Calculated properties

[PBE] BeAu (Pm-3m, #221), (110)-oriented surface: surface energy = 1.01 J m⁻²
[r²SCAN] Tl5La3 (Cmcm, #63), (111)-oriented surface, another cut: surface energy = 0.77 J m⁻²